Calculated properties

1. SrNiIr (space group #74), (011) surface: r²SCAN N adsorption energy (r2SCAN) -1.34 eV
2. alpha-MoSi₂, (001) surface, slab: large: r²SCAN N adsorption energy (r2SCAN) -0.78 eV, O adsorption energy (r2SCAN) -0.31 eV, nitrogen adsorption energy minus oxygen adsorption energy with the r2SCAN meta-GGA functional -0.463 eV